crystal, symmetry, system, method, result
Janus SnSSe, "P3m1, no. 156", -, PBE+D3(BJ), relative energy vs. the Cc polymorph -88.95 meV per atom
Ga₂InScO₆, "R3, no. 146", +0.8% biaxial strain in the (0001) plane, DFT-r2SCAN, theoretical direct band gap 3.167 eV